Calculated properties

## cubic PdCuAl$_{2}$ (Fm$\bar{3}$m, No. 225)
GGA-PBEsol results
volume: 13.5 Å³/atom

## cubic Sm$_{3}$YRh$_{4}$ (Im$\bar{3}$m, No. 229)
HSE results
volume: 21.2 Å³/atom

## tetragonal Ba$_{4}$Co$_{4}$Si$_{3}$Ge (I4mm, No. 107)
SevenNet-l3i5 (machine-learned potential) results
remark: doubtful: it relaxed to a cell whose proportions differ from the given one's by over 8%
volume: 24.7 Å³/atom

## rhombohedral K$_{2}$MnReF$_{12}$ (R$\bar{3}$m, No. 166)
r²SCAN results
volume: 14.3 Å³/atom

## tetragonal Mg$_{3}$TiRh$_{4}$ (P4/mmm, No. 123)
MACE-MPA-0 (machine-learned potential) results
volume: 15.0 Å³/atom

## Cd6MgZnS6Se2 (Fmm2)
DFT-LDA results
volume: 23.5 Å³/atom

## PtSSe (P-3m1)
rVV10 results
volume: 20.5 Å³/atom

## Y4Co4Ga (C2/m)
r²SCAN results
volume: 18.9 Å³/atom

## orthorhombic HgMg$_{3}$Te$_{4}$ (Pmm2, No. 25)
GGA-PBEsol results
volume: 33.6 Å³/atom

## Li2B2SeS3 (C2)
r²SCAN results
volume: 15.5 Å³/atom

## monoclinic HfZrTi$_{2}$S$_{8}$ (P2/m, No. 10)
rev-vdW-DF2 results
volume: 20.5 Å³/atom

## monoclinic AgInTeSe (Pc, No. 7)
PET-OMat-S (machine-learned potential) results
volume: 31.9 Å³/atom

## orthorhombic AuSnBi$_{2}$ (Pmmn, No. 59)
r²SCAN results
volume: 29.2 Å³/atom

## monoclinic Co$_{2}$Cu$_{2}$Ni (C2/m, No. 12)
GGA-PBEsol results
volume: 10.8 Å³/atom

## triclinic Zn$_{2}$Sn$_{2}$As$_{3}$Sb (P1, No. 1)
r²SCAN results
volume: 26.8 Å³/atom

## tetragonal Ba$_{5}$Ag (P4/mmm, No. 123)
GGA-PBEsol results
volume: 48.8 Å³/atom